First-principles data

When bulk FeTe2 (Pnnm) is measured, the band gap is 0.92 eV (thermal gap). Calculations on a (001)-oriented surface of orthorhombic FeTe$_2$ (d$_{slab}$ = 11.5 Å) with DFT (LDA) (remark: doubtful) yield a theoretical band gap of 0.00 eV.
With HSE06@PBE, we obtain for a 2D sheet of Sn$_4$Se$_5$S$_3$ [Cm] (2 ML) a theoretical band gap of 1.38 eV.